{"compound": "ZrMnTe4", "space_group": "P-3m1", "method": "r2SCAN+rVV10", "net magnetic moment [μB/atom]": 0.50}
{"compound": "Pd3PtNi6", "space_group": "Pm", "system": "Pm chemical order, 18% hetero-pairs", "method": "r2SCAN+rVV10", "density of states within about 0.4 eV of the Fermi level [states/eV per atom]": 0.876, "spin polarisation near the Fermi level [%]": -64.40, "largest spin moment on one atom [μB]": 1.024}